Simulation summary

Ru3Al2Si3 in P-1, triclinic, Ti incorporated on the Al sublattice (Ti_Al), site multiplicity 2, Wyckoff letter i, coordinates 0.42, 0.67, 0.06 | r2SCAN with HSE06 band edges (remark: further charges may be stable) | unpaired electron number in the q = +1 state: 0.00 | unpaired electron number in the q = 0 state: 1